With Boltzmann equation in r2SCAN+rVV10, we obtain for In4 P2 Te3 (Imm2) (temperature: 300) a mean κ_lat at T = 300 K obtained by solving the phonon Boltzmann equation with r2SCAN force constants of 3.59 W/mK, a lattice thermal conductivity along the least conductive direction at 300 K (dispersion-corrected r2SCAN) of 2.10 W/mK, a κL,max/κL,min (r2SCAN+vdW, 300 K) of 2.8, a r2SCAN+vdW average phonon linewidth-to-frequency ratio at 300 K of 0.9 % and a wave-like tunneling fraction of the lattice thermal conductivity at 300 K from the Boltzmann transport equation with r2SCAN of 1.53 %.

Calculations on Cs3VTe3Se (Pnma) (temperature: 300) with Boltzmann equation in r2SCAN+rVV10 yield a mean κ_lat at T = 300 K obtained by solving the phonon Boltzmann equation with r2SCAN force constants of 0.18 W/mK, a 300 K lattice thermal conductivity (LTC) in the lowest-κ direction from r2SCAN Boltzmann transport calculations of 0.17 W/mK, a κL anisotropy (max/min) at 300 K from the r²SCAN phonon BTE of 1.18, a r2SCAN+vdW average phonon linewidth-to-frequency ratio at 300 K of 6.3 % and an off-diagonal share of the phonon thermal conductivity at 300 K (r2SCAN including dispersion interactions) of 57 %.

Calculations on Cd5 Mg3 Se16 (R-3) (temperature: 300) with Boltzmann equation in r2SCAN+rVV10 yield a mean κ_lat at T = 300 K obtained by solving the phonon Boltzmann equation with r2SCAN force constants of 1.50 W/mK, a 300 K lattice thermal conductivity (LTC) in the lowest-κ direction from r2SCAN Boltzmann transport calculations of 1.48 W/mK, a κL anisotropy (max/min) at 300 K from the r²SCAN phonon BTE of 1.03, a mean ratio of phonon line width to phonon frequency at 300 K (DFT-BTE, r2SCAN) of 2.98 % and a wave-like tunneling fraction of the lattice thermal conductivity at 300 K from the Boltzmann transport equation with r2SCAN of 16.95 %.

Calculations on Cu3Hg2Ga3Si4Te16 (P-4) (temperature: 300) with Boltzmann equation in r2SCAN yield a mean κ_lat at T = 300 K obtained by solving the phonon Boltzmann equation with r2SCAN force constants of 1.58 W/mK, a 300 K lattice thermal conductivity (LTC) in the lowest-κ direction from r2SCAN Boltzmann transport calculations of 1.42 W/mK, a κL anisotropy (max/min) at 300 K from the r²SCAN phonon BTE of 1.33, a mean ratio of phonon line width to phonon frequency at 300 K (DFT-BTE, r2SCAN) of 1.98 % and a wave-like tunneling fraction of the lattice thermal conductivity at 300 K from the Boltzmann transport equation with r2SCAN of 6.59 %.

Calculations on chalcopyrite zinc germanium nitride (temperature: 300, grain: 20) with Boltzmann equation in r2SCAN yield a mean κ_lat at T = 300 K obtained by solving the phonon Boltzmann equation with r2SCAN force constants of 64.12 W/mK, a 300 K lattice thermal conductivity (LTC) in the lowest-κ direction from r2SCAN Boltzmann transport calculations of 61.57 W/mK, a κL anisotropy (max/min) at 300 K from the r²SCAN phonon BTE of 1.12, a mean ratio of phonon line width to phonon frequency at 300 K (DFT-BTE, r2SCAN) of 0.65 %, a wave-like tunneling fraction of the lattice thermal conductivity at 300 K from the Boltzmann transport equation with r2SCAN of 0.51 % and a r2SCAN orientationally averaged lattice thermal conductivity κ_lat for 20 nm grains at 300 K of 8.2 W/mK.

Calculations on delafossite LaCuO2 (R-3m) (temperature: 300) with Boltzmann equation in r2SCAN yield a mean κ_lat at T = 300 K obtained by solving the phonon Boltzmann equation with r2SCAN force constants of 14.98 W/mK, a 300 K lattice thermal conductivity (LTC) in the lowest-κ direction from r2SCAN Boltzmann transport calculations of 12.34 W/mK, a κL anisotropy (max/min) at 300 K from the r²SCAN phonon BTE of 1.64, a mean ratio of phonon line width to phonon frequency at 300 K (DFT-BTE, r2SCAN) of 2.58 % and a wave-like tunneling fraction of the lattice thermal conductivity at 300 K from the Boltzmann transport equation with r2SCAN of 0.99 %.

With Boltzmann equation in r2SCAN+rVV10, we obtain for Ge1 Pd1 S1 (P213) (temperature: 300) a mean κ_lat at T = 300 K obtained by solving the phonon Boltzmann equation with r2SCAN force constants of 19.95 W/mK, a 300 K lattice thermal conductivity (LTC) in the lowest-κ direction from r2SCAN Boltzmann transport calculations of 19.95 W/mK, a κL anisotropy (max/min) at 300 K from the r²SCAN phonon BTE of 1.00, a mean ratio of phonon line width to phonon frequency at 300 K (DFT-BTE, r2SCAN) of 0.40 % and a wave-like tunneling fraction of the lattice thermal conductivity at 300 K from the Boltzmann transport equation with r2SCAN of 1.00 %.

Calculations on Cu3GeO4 (P2/m) (temperature: 300) with Boltzmann equation in r2SCAN (remark: without scattering by spins) yield a mean κ_lat at T = 300 K obtained by solving the phonon Boltzmann equation with r2SCAN force constants of 12.17 W/mK, a 300 K lattice thermal conductivity (LTC) in the lowest-κ direction from r2SCAN Boltzmann transport calculations of 6.07 W/mK and a κL anisotropy (max/min) at 300 K from the r²SCAN phonon BTE of 2.76.